Calculated properties

formula, symmetry, system, theory, remark, A_iso(¹⁷⁷Hf) [MHz], ¹⁷⁷Hf anisotropic hyperfine parameter b (A∥ = a + 2b) [MHz]
monoclinic HfO2, P21/c, "Ca on Hf's site next to interstitial H, charge 0, spin 1/2, about C1 symmetry, nucleus: Hf with 7 O at 2.07 to 2.16 Å, 2.07 Å from the atom with the most spin", PBEsol on HSE06 geometries, this charge is never the stable one; the isotropic part lacks core polarization, -17.5, 0.59